Computed values

gas-phase electron-impact dissociative ionization e + IrCl(PF₃) → Ir(PF₃)⁺ + Cl + 2e
functional: CCSD(T)//ωB97X-D3(BJ)
remark: not checked against measurements
thermochemical onset at 0 K: 11.62 eV

OH⁻ formation from V(OH)<sub>4</sub> by gas-phase DEA with loss of neutral V(OH)<sub>3</sub>
functional: PBE0-D3(BJ)//ωB97X-D3(BJ)
remark: not checked against measurements
thermochemical onset at 0 K: 2.24 eV

gas-phase dissociative ionization e⁻ + ZnH(NEt2) → ZnH + NEt2⁺ (rearranged) + 2 e⁻
functional: r2SCAN-D4//ωB97X-D3(BJ)
remark: not checked against measurements
thermochemical onset at 0 K: 8.13 eV

the gas-phase ion-pair formation e⁻ + BH3(AsH3) → BH2(AsH3)⁺ + H⁻ + e⁻
functional: r2SCAN-D4//ωB97X-D3(BJ)
remark: not checked against measurements
thermochemical onset at 0 K: 9.95 eV

gas-phase ion-pair formation e⁻ + SiMe(OH)2 → SiMe(OH)⁺ + OH⁻ + e⁻
functional: ωB97M-V//ωB97X-D3(BJ)
remark: not checked against measurements
thermochemical onset at 0 K: 10.23 eV

the gas-phase ion-pair formation e⁻ + AlMe2(vinyl) → AlMe2⁺ + C2H3⁻ + e⁻
functional: B2GP-PLYP-D3(BJ)//ωB97X-D3(BJ)
remark: not checked against measurements
thermochemical onset at 0 K: 9.40 eV

gas-phase dissociative electron attachment e⁻ + Mo(NtBu)2Me → Mo(NtBu)Me + NtBu⁻
functional: r2SCAN-D4//ωB97X-D3(BJ)
remark: not checked against measurements; the double hybrid and the other functionals disagree
thermochemical onset at 0 K: 4.45 eV

gas-phase EI fragmentation NCl<sub>2</sub> + e⁻ → [NCl]⁺ + Cl + 2e⁻
functional: r2SCAN-D4//ωB97X-D3(BJ)
remark: not checked against measurements
thermochemical onset at 0 K: 13.01 eV

the gas-phase dissociative ionization e⁻ + SiFCl2I → SiFClI + Cl⁺ + 2 e⁻
functional: PBE0-D3(BJ)//ωB97X-D3(BJ)
remark: not checked against measurements
thermochemical onset at 0 K: 17.52 eV

the gas-phase ion-pair formation e⁻ + AgCl(CO) → AgCl⁻ + CO⁺ + e⁻
functional: ωB97M-V//ωB97X-D3(BJ)
remark: not checked against measurements
thermochemical onset at 0 K: 13.77 eV

gas-phase dissociative ionization e⁻ + InH2(NEt2) → InH2⁺ + NEt2 + 2 e⁻
functional: CCSD(T)//ωB97X-D3(BJ)
remark: not checked against measurements
thermochemical onset at 0 K: 9.47 eV

gas-phase dissociative ionization e⁻ + Ta(OMe) → Ta + OCH3⁺ (rearranged) + 2 e⁻
functional: B2GP-PLYP-D3(BJ)//ωB97X-D3(BJ)
remark: not checked against measurements; includes a large, rough spin-orbit shift; spin-contaminated; an atom's spin-orbit lowering may be too small
thermochemical onset at 0 K: 11.53 eV

the gas-phase ion-pair formation e⁻ + SiCl3(NCO) → SiCl2(NCO)⁺ + Cl⁻ + e⁻
functional: B2GP-PLYP-D3(BJ)//ωB97X-D3(BJ)
remark: not checked against measurements
thermochemical onset at 0 K: 8.78 eV

appearance of O⁺ from gaseous TiOCl<sub>2</sub> under electron impact (co-products: TiCl<sub>2</sub> + 2 e⁻)
functional: B2GP-PLYP-D3(BJ)//ωB97X-D3(BJ)
remark: not checked against measurements
thermochemical onset at 0 K: 20.48 eV

gas-phase dissociative electron attachment e⁻ + Te(OH)(OMe) → Te(OH)⁻ + OCH3
functional: r2SCAN-D4//ωB97X-D3(BJ)
remark: not checked against measurements
thermochemical onset at 0 K: 0.45 eV

appearance of F⁺ from gaseous SiOFBr under electron impact (co-products: SiOBr + 2 e⁻)
functional: CCSD(T)//ωB97X-D3(BJ)
remark: not checked against measurements
thermochemical onset at 0 K: 23.42 eV